First-principles data

hexagonal La2O3 (space group P-3m1), F on O's site next to Ge on La's site, charge +1, spin 1/2, on the O site with 6 La at a mean 2.73 Å, about Cs symmetry, nucleus: F with 5 La at 2.54 to 2.91 Å, part of the defect, 3.3 Å from the atom with the most spin; HSE (remark: this charge is never the stable one; in a test radical the isotropic part was over 25% off the all-electron value); smallest-magnitude principal value of the ¹⁹F hyperfine tensor 29.5 MHz; middle-magnitude ¹⁹F HFC tensor principal component 29.6 MHz; principal value of A(¹⁹F) with the largest magnitude 49.0 MHz; core-polarization contribution to the isotropic ¹⁹F hyperfine constant -2.86 MHz